{"formula": "MgCd2ZnS4", "sg": "P3m1, trigonal", "xc": "MACE-MPA-0 (machine-learned potential)", "elastic constant C44 [GPa]": 14.72, "Poisson's ratio (Hill average)": 0.353, "longitudinal speed of sound in a polycrystal [km/s]": 4.521, "transverse speed of sound in a polycrystal [km/s]": 2.157, "elastic Debye temperature [K]": 250.5}
{"formula": "ScSbSe2Te", "sg": "R3m, rhombohedral", "xc": "MACE-MPA-0+D3(BJ) (machine-learned potential)", "elastic constant C44 [GPa]": 30.37}
{"formula": "Ga7P4Sb3", "sg": "R3", "xc": "r2SCAN+SOC", "elastic constant C44 [GPa]": 41.40, "highest zone-centre vibration of the computed cell [cm⁻¹]": 360.9, "Poisson's ratio (Hill average)": 0.230, "Vickers hardness (empirical estimate) [GPa]": 6.982, "longitudinal speed of sound in a polycrystal [km/s]": 5.173, "transverse speed of sound in a polycrystal [km/s]": 3.064}
{"formula": "ordered Zr0.2Ti0.8N", "sg": "I4/m, tetragonal", "xc": "PET-OMat-S (machine-learned potential)", "elastic constant C44 [GPa]": 124.1}
{"formula": "Zn6Te5Se", "sg": "P-4m2, tetragonal", "xc": "Stillinger-Weber (force field)", "elastic constant C44 [GPa]": 26.71, "highest zone-centre vibration of the computed cell [cm⁻¹]": 303.8}
{"formula": "In2PSb", "sg": "R3m", "xc": "PET-OMAD-S (machine-learned potential)", "elastic constant C44 [GPa]": 18.74, "Poisson's ratio (Hill average)": 0.312, "Vickers hardness (empirical estimate) [GPa]": 3.239, "longitudinal speed of sound in a polycrystal [km/s]": 3.836, "transverse speed of sound in a polycrystal [km/s]": 2.005, "elastic Debye temperature [K]": 215.5}
{"formula": "CsAuO", "sg": "I4/mmm", "xc": "DFT (PBEsol)", "elastic constant C44 [GPa]": 5.46, "Poisson's ratio (Hill average)": 0.333, "longitudinal speed of sound in a polycrystal [km/s]": 2.316, "transverse speed of sound in a polycrystal [km/s]": 1.160, "elastic Debye temperature [K]": 130.6}
{"formula": "CdSiNSb", "sg": "P3m1, trigonal", "xc": "SevenNet-0 (machine-learned potential)", "elastic constant C44 [GPa]": 5.22, "Poisson's ratio (Hill average)": 0.405, "longitudinal speed of sound in a polycrystal [km/s]": 3.647, "transverse speed of sound in a polycrystal [km/s]": 1.460, "elastic Debye temperature [K]": 178.4}
{"formula": "In2AlNP2", "sg": "P3m1, trigonal", "xc": "PET-OMat-S (machine-learned potential)", "elastic constant C44 [GPa]": 30.98, "Poisson's ratio (Hill average)": 0.299, "Vickers hardness (empirical estimate) [GPa]": 5.395, "longitudinal speed of sound in a polycrystal [km/s]": 5.333, "transverse speed of sound in a polycrystal [km/s]": 2.853, "elastic Debye temperature [K]": 344.0}
{"formula": "NiAg2Al3", "sg": "P4/mmm, tetragonal", "xc": "PET-OMat-S (machine-learned potential)", "elastic constant C44 [GPa]": 20.91, "Poisson's ratio (Hill average)": 0.386, "longitudinal speed of sound in a polycrystal [km/s]": 4.573, "transverse speed of sound in a polycrystal [km/s]": 1.967, "elastic Debye temperature [K]": 267.8}
{"formula": "lonsdaleite (carbon)", "xc": "WC", "elastic constant C44 [GPa]": 442.2, "Poisson's ratio (Hill average)": 0.073, "longitudinal speed of sound in a polycrystal [km/s]": 17.94, "transverse speed of sound in a polycrystal [km/s]": 12.18, "elastic Debye temperature [K]": 2204, "experiment": "C (cubic, Fd-3m): transverse speed of sound = 12.31 km/s (298 K, quasi-isotropic); C (diamond, Fd-3m): Poisson's ratio = 0.068 (isotropic-solid value), longitudinal speed of sound = 18000 m/s, Debye temperature = 1840 K (approximate value)"}
{"formula": "ordered Cd0.5Zn0.5O", "sg": "R3m, rhombohedral", "xc": "DFT (PBEsol)", "remark": "doubtful", "elastic constant C44 [GPa]": 16.29, "Poisson's ratio (Hill average)": 0.407, "longitudinal speed of sound in a polycrystal [km/s]": 4.852, "transverse speed of sound in a polycrystal [km/s]": 1.921, "elastic Debye temperature [K]": 270.4}
{"formula": "ordered Sn0.5Ge0.25Si0.25", "sg": "P3m1, trigonal", "xc": "GFN1-xTB (tight binding)", "elastic constant C44 [GPa]": 14.84, "Poisson's ratio (Hill average)": 0.357, "Vickers hardness (empirical estimate) [GPa]": 2.743}
{"formula": "ordered W0.5Mo0.5N", "sg": "P6_3/mmc, hexagonal", "xc": "PET-OMat-S (machine-learned potential)", "elastic constant C44 [GPa]": 221.2}
{"formula": "TbYZr2Ru4Cu4", "sg": "P3m1", "xc": "PET-OMat-S (machine-learned potential)", "elastic constant C44 [GPa]": 23.61, "highest zone-centre vibration of the computed cell [cm⁻¹]": 262.6}
{"formula": "ordered CdS0.6Te0.4", "sg": "I-4m2, tetragonal", "xc": "Stillinger-Weber (force field)", "elastic constant C44 [GPa]": 33.43}
{"formula": "SnSi2Ge3", "sg": "P3m1, trigonal", "xc": "DFT (PBEsol)", "elastic constant C44 [GPa]": 40.58}
{"formula": "NbWTe4", "sg": "P-6m2, hexagonal", "xc": "rev-vdW-DF2", "elastic constant C44 [GPa]": 19.67, "Poisson's ratio (Hill average)": 0.226}
{"formula": "Zr3CN", "sg": "R-3, rhombohedral", "xc": "PET-OMat-S (machine-learned potential)", "elastic constant C44 [GPa]": 97.51}
{"formula": "Zr2Sn3S5Se5", "sg": "P3m1, trigonal", "xc": "PET-OMat-S+D3(BJ) (machine-learned potential)", "elastic constant C44 [GPa]": 9.38}
{"formula": "SbNbN2Cl2", "sg": "R3m, rhombohedral", "xc": "PBE+D3(BJ)", "elastic constant C44 [GPa]": 9.46, "Poisson's ratio (Hill average)": 0.333}
{"formula": "GaAlNP", "sg": "P3m1", "xc": "DFT (PBEsol)", "remark": "doubtful", "elastic constant C44 [GPa]": 48.94, "Poisson's ratio (Hill average)": 0.288, "Vickers hardness (empirical estimate) [GPa]": 8.236, "longitudinal speed of sound in a polycrystal [km/s]": 6.925, "transverse speed of sound in a polycrystal [km/s]": 3.780, "elastic Debye temperature [K]": 504.4}
{"formula": "Zn2NCl", "sg": "R3m", "xc": "PBE+D3(BJ)", "elastic constant C44 [GPa]": 5.03, "Poisson's ratio (Hill average)": 0.340}
{"formula": "LiAg3H4F8", "sg": "R-3m", "xc": "DFT (PBEsol)", "elastic constant C44 [GPa]": 3.56, "energy of mixing from AgHF2 and LiHF2 in the R-3m structure [meV/atom]": 14.61}
{"formula": "Cd2Hg2SeTe3", "sg": "P3m1, trigonal", "xc": "DFT (PBEsol)", "remark": "doubtful", "elastic constant C44 [GPa]": 11.12, "Poisson's ratio (Hill average)": 0.370, "longitudinal speed of sound in a polycrystal [km/s]": 2.931, "transverse speed of sound in a polycrystal [km/s]": 1.332, "elastic Debye temperature [K]": 139.2}
{"formula": "TaNbN", "sg": "P4/nmm, tetragonal", "xc": "PET-MAD-S 1.6 (machine-learned potential)", "elastic constant C44 [GPa]": 107.6}
{"formula": "PdNi2", "sg": "I4/mmm", "xc": "MEAM (force field)", "elastic constant C44 [GPa]": 103.4, "Poisson's ratio (Hill average)": 0.326, "longitudinal speed of sound in a polycrystal [km/s]": 5.335, "transverse speed of sound in a polycrystal [km/s]": 2.713, "elastic Debye temperature [K]": 391.4}
{"formula": "Sc2In3AlN6", "sg": "P3m1", "xc": "PET-MAD-S 1.6 (machine-learned potential)", "elastic constant C44 [GPa]": 111.3, "Poisson's ratio (Hill average)": 0.253}
{"formula": "Ga3Al2P3As2", "sg": "R3m", "xc": "PET-OMat-S (machine-learned potential)", "elastic constant C44 [GPa]": 39.29, "Poisson's ratio (Hill average)": 0.242, "Vickers hardness (empirical estimate) [GPa]": 6.685, "longitudinal speed of sound in a polycrystal [km/s]": 5.830, "transverse speed of sound in a polycrystal [km/s]": 3.401, "elastic Debye temperature [K]": 401.1}
{"formula": "ZrSn3Se8", "sg": "P-3m1", "xc": "PET-OMat-S+D3(BJ) (machine-learned potential)", "elastic constant C44 [GPa]": 9.20, "Poisson's ratio (Hill average)": 0.298}
{"formula": "MnBi2Se2Te2", "sg": "R-3m", "xc": "SevenNet-l3i5+D3(BJ) (machine-learned potential)", "elastic constant C44 [GPa]": 24.62, "Poisson's ratio (Hill average)": 0.306}
{"formula": "BaZn2Ga2", "sg": "P4/nmm", "xc": "PET-OMat-S (machine-learned potential)", "elastic constant C44 [GPa]": 30.36}